Simulation summary

SnSe monolayer contacted by Zn(0001) was studied in r2SCAN+rVV10 with HSE06 band edges (remark: this method failed a lab check: a barrier's change between two contacts, against spectra), where its Schottky barrier height for electrons equals 0.696 eV and its Schottky barrier height for holes equals 0.849 eV.
cubic TiW(110) [bcc (110)]/orthorhombic Ca3SiO(001) was studied in r2SCAN+rVV10 with HSE06 band edges (remark: this method failed a lab check: a barrier's change between two metals on one substrate), where its Schottky barrier height for electrons equals 0.481 eV and its Schottky barrier height for holes equals 0.0724 eV.
Within r2SCAN+rVV10 with HSE06 band edges, Fm-3m Ag(110) on Pnma SnSe(100) (remark: this method failed a lab check: a barrier's change between two metals on one substrate) is found to have a Schottky barrier height for electrons of 0.220 eV and a Schottky barrier height for holes of 0.762 eV.
the Nb/Ga2AsSb(110) contact was studied in r2SCAN with HSE06 band edges (remark: this method failed a lab check: a barrier's change between two contacts on one III–V crystal; this method failed a lab check: a barrier's change between two nitrides or other such compounds on Si or Ge), where its Schottky barrier height for electrons equals 0.0920 eV and its Schottky barrier height for holes equals 0.320 eV.
Within r2SCAN+rVV10 with HSE06 band edges, cubic PrMg2(111)/rhombohedral InSe(0001) (remark: this method failed a lab check: a barrier's change between two metals on one substrate; 4f levels left out) is found to have a Schottky barrier height for electrons of 0.544 eV and a Schottky barrier height for holes of 0.580 eV.
Within r2SCAN+rVV10 with HSE06 band edges, cubic Al(100)/tetragonal Ba3TiS5(001) (remark: this method failed a lab check: a barrier's change between two metals on one substrate) is found to have a Schottky barrier height for electrons of 0.249 eV and a Schottky barrier height for holes of 1.96 eV.
Within r2SCAN+rVV10 with HSE06 band edges, cubic PdCu3(110)/orthorhombic Na2S5(011) (remark: this method failed a lab check: a barrier's change between two metals on one substrate) is found to have a Schottky barrier height for electrons of 1.78 eV and a Schottky barrier height for holes of 1.00 eV.
Within r2SCAN+rVV10 with HSE06 band edges, cubic NdMg2(110)/rhombohedral BaSnF6(01-12) (remark: this method failed a lab check: a barrier's change between two metals on one substrate; 4f levels left out) is found to have a Schottky barrier height for electrons of 0.285 eV and a Schottky barrier height for holes of 7.47 eV.
cubic Ag(100)/monoclinic CuNbO3(110) was studied in r2SCAN+rVV10 with HSE06 band edges (remark: this method failed a lab check: a barrier's change between two metals on one substrate), where its Schottky barrier height for electrons equals 0.222 eV and its Schottky barrier height for holes equals 2.02 eV.
Within r2SCAN+rVV10 with HSE06 band edges, Fm-3m Ni(111) on R-3m AgScO2(0001) (remark: this method failed a lab check: a barrier's change between two metals on one substrate) is found to have a Schottky barrier height for electrons of 2.94 eV and a Schottky barrier height for holes of 0.583 eV.
Within r2SCAN+rVV10 with HSE06 band edges, monolayer GaTe on TiN(100) (remark: this method failed a lab check: a barrier's change between two contacts, against spectra) is found to have a Schottky barrier height for electrons of 0.220 eV and a Schottky barrier height for holes of 1.90 eV.
Within r2SCAN with hybrid band edges, the Si0.7Zr0.3O2/4H-SiC interface (remark: a learned potential made the glass; this method failed a lab check: barrier for electrons) is found to have a conduction-band offset (Si0.7Zr0.3O2 minus 4H-SiC) of 1.95 eV.
cubic Pt(111)/monoclinic SrSiO3(10-1) was studied in r2SCAN+rVV10 with HSE06 band edges (remark: this method failed a lab check: a barrier's change between two metals on one substrate), where its Schottky barrier height for electrons equals 3.16 eV and its Schottky barrier height for holes equals 3.30 eV.
cubic NdS(100)/cubic YPtSb(100) was studied in r2SCAN+rVV10 with HSE06 band edges (remark: this method failed a lab check: a barrier's change between two metals on one substrate; 4f levels left out), where its Schottky barrier height for electrons equals 0.576 eV and its Schottky barrier height for holes equals 0.0662 eV.
Within r2SCAN+rVV10 with HSE06 band edges, cubic Ta(110)/orthorhombic ZrGeTe4(010) (remark: this method failed a lab check: a barrier's change between two metals on one substrate) is found to have a Schottky barrier height for electrons of 0.237 eV and a Schottky barrier height for holes of 0.401 eV.
Within r2SCAN+rVV10 with HSE06 band edges, cubic Ti3InN(100)/SiC(110) (F-43m) (remark: this method failed a lab check: a barrier's change between two metals on one substrate) is found to have a Schottky barrier height for electrons of 0.575 eV and a Schottky barrier height for holes of 1.65 eV.
Within r2SCAN+rVV10 with HSE06 band edges, rhombohedral B13C2(01-12)/tetragonal BaSrTi2O6(100) [perovskite (110)] (remark: this method failed a lab check: a barrier's change between two metals on one substrate) is found to have a Schottky barrier height for electrons of 0.0722 eV and a Schottky barrier height for holes of 3.23 eV.
Within r2SCAN+rVV10 with HSE06 band edges, P-6m2 NbN(10-10) on Fm-3m Li2S(111) (remark: this method failed a lab check: a barrier's change between two metals on one substrate) is found to have a Schottky barrier height for electrons of 3.84 eV and a Schottky barrier height for holes of 0.486 eV.
the PdCoO2/Si(100) contact was studied in r2SCAN with HSE06 band edges (remark: this method failed a lab check: a barrier's change between two nitrides or other such compounds on Si or Ge), where its Schottky barrier height for electrons equals 0.360 eV and its Schottky barrier height for holes equals 0.759 eV.
Within r2SCAN+rVV10 with HSE06 band edges, orthorhombic Cu2SnTe3(101)/trigonal Ge2Sb2Te5(0001) (remark: this method failed a lab check: a barrier's change between two metals on one substrate) is found to have a Schottky barrier height for electrons of 0.237 eV and a Schottky barrier height for holes of 0.0960 eV.
Im-3m Nb(110) on Fm-3m LaP(100) was studied in r2SCAN+rVV10 with HSE06 band edges (remark: this method failed a lab check: a barrier's change between two metals on one substrate), where its Schottky barrier height for electrons equals -0.500 eV and its Schottky barrier height for holes equals 0.574 eV.
orthorhombic V2C(010)/monoclinic ZnV2O6(001) was studied in r2SCAN+rVV10 with HSE06 band edges (remark: this method failed a lab check: a barrier's change between two metals on one substrate), where its Schottky barrier height for electrons equals 0.496 eV and its Schottky barrier height for holes equals 3.09 eV.
Within r2SCAN with hybrid band edges, the Al0.8Si0.2O0.64N0.64/GaN interface (remark: a learned potential made the glass; this method failed a lab check: barrier for electrons) is found to have a conduction-band offset (Al0.8Si0.2O0.64N0.64 minus GaN) of 2.13 eV.
a Pt(111) coating on orthorhombic perovskite-structured NaTaO3(120) was studied in r2SCAN+rVV10 with HSE06 band edges, where its Schottky barrier height for electrons equals 1.18 eV.